Within HISS + transition-state theory with a kT/h prefactor, an O vacancy near the interface of HfO2/SiO2 on the (110) surface of Si (4.8 Å into the amorphous HfO2 from interface 2, the first interface of SiO2 with HfO2, total charge +1, reaction: H in the O vacancy → the vacancy + H on a nearby anion) (remark: one path at one site in one model; not checked against measurements) is found to have a log10 of the zero-point-corrected forward rate per second (at 125 °C) of -24.8 and a log10 of the zero-point-corrected forward rate per second (at 400 °C) of -9.2.

a normal Si-O bond close to the Si(001)/SiO2 interface (0.5 Å into the Si from interface 1, total charge 0, reaction: Si-O + H2 → Si-H + H-O) was studied in r2SCAN+rVV10 + transition-state theory with a kT/h prefactor (remark: one path at one site in one model; not checked against measurements), where its log10 of the zero-point-corrected forward rate per second (at 125 °C) equals -13.6, its log10 of the zero-point-corrected forward rate per second (at 400 °C) equals -2.5, its log10 of the zero-point-corrected reverse rate per second (at 125 °C) equals 0.8 and its log10 of the zero-point-corrected reverse rate per second (at 400 °C) equals 6.0.